First-principles data

| Formula | Space group | Method | Mean atomic volume [Å³ per atom] |
|---|---|---|---|
| FeRuSi<sub>2</sub> | No. 225 | PBE | 11.7 |
| Ba2TiReO6 | P4/mmm | r²SCANh | 12.9 |
| Sr<sub>2</sub>CoO<sub>2</sub>Cl<sub>2</sub> | No. 139 | r²SCAN+U | 17.9 |
| LuMgAg | No. 189 | r2SCAN | 22.3 |